tetragonal Fe5GaAl2 (I4/mmm, #139), neutral Fe vacancy (VFe) (next to 4 Al, 2 Fe and 2 Ga), 32-atom supercell by DFT (PBEsol) → average DOS within approximately ±0.4 eV of the Fermi level 1.019 states/eV per atom, spin polarisation near the Fermi level -34.45 %, net magnetic moment of the simulation cell (spin only) 21.4 μB, largest single-site spin moment (m_max) 2.322 μB
orthorhombic Fe2NiTe2 (Ibam, #72) by HSE06+D3(BJ) (remark: doubtful: it includes the strain energy of another functional's geometry) → ΔH_f -0.19 eV atom⁻¹
orthorhombic InGaN2(100) surface (Pmc21, #26), film 8.3 angstroms in thickness by r2SCAN meta-GGA → E_surf 1.64 J m⁻²
cubic RbBaRhF6 (F-43m, #216) by HSE06 hybrid DFT → ΔH_f -2.85 eV atom⁻¹
monoclinic Ba4Ag2N (P21/m, #11) by MS-PBEl (remark: doubtful: it includes the strain energy of another functional's geometry) → ΔH_f -0.29 eV atom⁻¹
tetragonal Mg5Ni(110) surface (P4/mmm, #123), film 6.6 angstroms in thickness by r2SCAN+rVV10 (remark: doubtful) → average DOS within approximately ±0.2 eV of the Fermi level 0.540 states/eV per atom
FeZn (P4/mmm), (110) surface, 5.4 Å film by DFT (PBEsol) → net spin moment 1.12 μB/atom
tetragonal MgIn2Ga (I-4m2, #119) by DFT (PBEsol) → lowest zone-center optical phonon frequency (negative if imaginary) 77.76 cm^-1
orthorhombic SrMgGa (Pnma, #62) by r2SCAN meta-GGA → average DOS within approximately ±0.4 eV of the Fermi level 0.653 states/eV per atom
Sn2HfSiO6 (R3), sheet, 1 layer by DFT-LDA → conduction band minimum below the vacuum level 2.11 eV
La4N2O, film with its surfaces parallel to the (11-20) planes, approximately 9 Å thick, indexed in the unit cell of the ordered structure by HSEsol (remark: doubtful: this k-mesh is coarse for a metal) → work function 2.52 eV
Rb3AuI2 (I4/mmm) by HSE06 hybrid DFT → ΔH_f -1.20 eV atom⁻¹
hexagonal TiCrC2 (P63/mmc, #194), neutral Cr vacancy (VCr), supercell size: 32 atoms, reference: pure elements by MS1 (remark: doubtful: it includes the strain energy of another functional's geometry) → ΔE_f 4.70 eV
tetragonal TaRh2Ni (P4/mmm, #123), neutral Ni vacancy (VNi), 32-atom supercell by HISS → average DOS within approximately ±0.4 eV of the Fermi level 0.508 states/eV per atom
tetragonal BaGaAlTe4(100) surface (P4/nbm, #125), film 4.2 angstroms in thickness by HSE06 hybrid DFT → calculated E_gap 2.65 eV
trigonal Co2Ga2Ge (P-3m1, #164) by HSE06 hybrid DFT → calculated E_gap 0.00 eV
orthorhombic InTeS (Cmcm, #63), Te-site Sb (SbTe), on 1 of 12 sublattice sites by DFT (PBEsol) → average DOS within approximately ±0.4 eV of the Fermi level 0.205 states/eV per atom
orthorhombic zinc metasilicate (ZnSiO3) (Pnma, #62), neutral Si vacancy (VSi), supercell size: 40 atoms, reference: pure elements by SevenNet-l3i5 (machine-learned potential) (remark: doubtful: the cells may differ in a second way, such as a distortion that only some of them made, so their differences needn't come from the stated change) → ΔE_f 10.98 eV
LaY3Ni4O10 (Pm) by HSE06 hybrid DFT → average bond length from La to its 8 closest atoms 2.480 angstrom, average bond length from Y to its 8 closest atoms 2.407 angstrom
ZrOsAs (P-62m), (10-10) surface, 17.0 Å film by rev-vdW-DF2 (remark: doubtful: it includes the strain energy of another functional's geometry) → E_surf 2.22 J m⁻²
SrCo3Rh2P2 (Cm) by PET-OMat-S (machine-learned potential) → bulk modulus 128 GPa
tetragonal RuSn2 (I4/mcm, #140), Ru-site Bi (BiRu), dopant: Bi, 12.5% by r2SCAN meta-GGA → lattice parameter a 6.502 angstrom, c 5.888 angstrom, avg. dopant–NN distance (10 neighbors) 3.039 angstrom, change in average atomic volume 5.677 %
cubic Nb4Mn4Ru4Al3Ga (P-43m, #215) by OFR2 → calculated E_gap 0.00 eV
hexagonal Ni3InSn5 (P6/mmm, #191), neutral Sn vacancy (VSn) (next to 6 Ni), 27-atom supercell by HSE06 hybrid DFT → average DOS within approximately ±0.4 eV of the Fermi level 0.429 states/eV per atom